Calculations on Cu5S4Te (R3m) with MACE-MPA-0 (machine-learned potential) yield a shear modulus (Hill average) of 17.61 GPa, a Young's modulus (Hill average) of 48.62 GPa, an elastic constant C11 of 91.09 GPa, an elastic constant C12 of 59.47 GPa, an elastic constant C13 of 49.96 GPa and an elastic constant C33 of 108.5 GPa.

Calculations on rhombohedral B₂O₆PbSi (R3̄) with MACE-MPA-0 (machine-learned potential) yield a shear modulus (Hill average) of 65.72 GPa, a Young's modulus (Hill average) of 171.0 GPa, an elastic constant C11 of 331.8 GPa, an elastic constant C12 of 83.57 GPa, an elastic constant C13 of 99.61 GPa and an elastic constant C33 of 147.7 GPa.

Calculations on Mg3Zn2S3Se2 (Cm) with MACE-MPA-0 (machine-learned potential) yield a shear modulus (Hill average) of 21.79 GPa, a Young's modulus (Hill average) of 57.87 GPa, a highest zone-centre vibration of the computed cell of 334.4 cm⁻¹, an energy of mixing from Zn5S3Se2 and Mg5S3Se2 in the Cm structure of 19.71 meV/atom, a Poisson's ratio (Hill average) of 0.328 and a longitudinal speed of sound in a polycrystal of 5.122 km/s.

Calculations on trigonal Al₃In₃NP₅ (P3m1) with DFT (PBEsol) yield a shear modulus (Hill average) of 38.35 GPa, a Young's modulus (Hill average) of 99.54 GPa, an elastic constant C11 of 138.2 GPa, an elastic constant C12 of 54.83 GPa, an elastic constant C13 of 47.83 GPa and an elastic constant C33 of 162.0 GPa.

Calculations on monoclinic AsCaN (P2₁/m) with PET-OMAD-S (machine-learned potential) yield a shear modulus (Hill average) of 37.62 GPa, a Young's modulus (Hill average) of 94.20 GPa, a Poisson's ratio (Hill average) of 0.252, a longitudinal speed of sound in a polycrystal of 5.348 km/s, a transverse speed of sound in a polycrystal of 3.080 km/s and an elastic Debye temperature of 388.5 K.

With EAM (force field), we obtain for orthorhombic AuTa₄ (Fmmm) (remark: doubtful: it relaxed to a cell whose proportions differ from the given one's by over 8%) a shear modulus (Hill average) of 50.57 GPa, a Young's modulus (Hill average) of 137.9 GPa, a Poisson's ratio (Hill average) of 0.363, a longitudinal speed of sound in a polycrystal of 3.744 km/s, a transverse speed of sound in a polycrystal of 1.734 km/s and an elastic Debye temperature of 221.2 K.

With PET-OMAD-S (machine-learned potential), we obtain for monoclinic AlInO₇Si₂ (C2) a shear modulus (Hill average) of 69.97 GPa, a Young's modulus (Hill average) of 184.6 GPa, a highest zone-centre vibration of the computed cell of 1074 cm⁻¹, a Poisson's ratio (Hill average) of 0.319, a longitudinal speed of sound in a polycrystal of 7.775 km/s and a transverse speed of sound in a polycrystal of 4.008 km/s.

Calculations on monoclinic Mo₅Ta₃ (C2) with PET-OMAD-S (machine-learned potential) yield a shear modulus (Hill average) of 80.26 GPa, a Young's modulus (Hill average) of 215.9 GPa, a Poisson's ratio (Hill average) of 0.345, a longitudinal speed of sound in a polycrystal of 5.072 km/s, a transverse speed of sound in a polycrystal of 2.467 km/s and an elastic Debye temperature of 326.8 K.

Calculations on monoclinic Ga₂InMg₂Ru (C2/m) with SevenNet-0 (machine-learned potential) yield a shear modulus (Hill average) of 18.38 GPa, a Young's modulus (Hill average) of 50.45 GPa, a highest zone-centre vibration of the computed cell of 295.8 cm⁻¹, a Poisson's ratio (Hill average) of 0.373, a longitudinal speed of sound in a polycrystal of 3.900 km/s and a transverse speed of sound in a polycrystal of 1.758 km/s.

Calculations on triclinic Br₃Cl₃Cs₂Pu (P1) with DFT (PBEsol) yield a shear modulus (Hill average) of 4.93 GPa, a Young's modulus (Hill average) of 12.99 GPa, a highest zone-centre vibration of the computed cell of 268.5 cm⁻¹, a largest spin moment on one atom of 3.999 μB, an energy of mixing from Cs2PuCl6 and Cs2PuBr6 in the P-3m1 structure of 3.191 meV/atom and a Poisson's ratio (Hill average) of 0.317.

With DFT (PBEsol), we obtain for AlIn2Ga2As5 (Cm) a shear modulus (Hill average) of 34.65 GPa, a Young's modulus (Hill average) of 87.98 GPa, a highest zone-centre vibration of the computed cell of 347.2 cm⁻¹, an energy of mixing from Al3Ga2As5 and In3Ga2As5 in the Imm2 structure of 2.394 meV/atom, a Poisson's ratio (Hill average) of 0.270 and a Vickers hardness (empirical estimate) of 5.232 GPa.

Calculations on tetragonal AgAlSe₄Si (I4̄) with PET-MAD-S 1.6+D3(BJ) (machine-learned potential) yield a shear modulus (Hill average) of 21.12 GPa, a Young's modulus (Hill average) of 53.95 GPa, an elastic constant C11 of 57.48 GPa, an elastic constant C12 of 24.49 GPa, an elastic constant C13 of 35.25 GPa and an elastic constant C33 of 61.46 GPa.

With MACE-MPA-0 (machine-learned potential), we obtain for trigonal ordered Ga₂.₅Al₁.₅N₃As (P3m1) a shear modulus (Hill average) of 48.53 GPa, a Young's modulus (Hill average) of 126.8 GPa, an elastic constant C11 of 174.8 GPa, an elastic constant C12 of 66.80 GPa, an elastic constant C13 of 76.42 GPa and an elastic constant C33 of 192.6 GPa.

With MACE-MPA-0 (machine-learned potential), we obtain for cubic GeOs₂Ti (Fm3̄m) a shear modulus (Hill average) of 121.3 GPa, a Young's modulus (Hill average) of 326.1 GPa, an elastic constant C11 of 504.0 GPa, an elastic constant C12 of 273.6 GPa, an elastic constant C44 of 125.5 GPa and a Poisson's ratio (Hill average) of 0.345.

Calculations on Ba3Hf3Sb2P4 (P-1) with SevenNet-l3i5 (machine-learned potential) yield a shear modulus (Hill average) of 30.88 GPa, a Young's modulus (Hill average) of 79.72 GPa, a highest zone-centre vibration of the computed cell of 303.4 cm⁻¹, an energy of mixing from BaHfP2 and BaHfSb2 in the R-3m structure of -11.73 meV/atom, a Poisson's ratio (Hill average) of 0.291 and a longitudinal speed of sound in a polycrystal of 3.959 km/s.

Calculations on tetragonal ordered In₀.₆Ga₀.₄Sb (I4̄m2) with PET-OMAD-S (machine-learned potential) yield a shear modulus (Hill average) of 22.42 GPa, a Young's modulus (Hill average) of 57.53 GPa, an elastic constant C11 of 78.70 GPa, an elastic constant C12 of 20.35 GPa, an elastic constant C13 of 34.32 GPa and an elastic constant C33 of 63.01 GPa.